Calculated properties

Within PBEsol, the (110) surface plane of LaAsP [P2₁/c] (film thickness 10.1 Å) is found to have a work function Φ of 3.53 eV.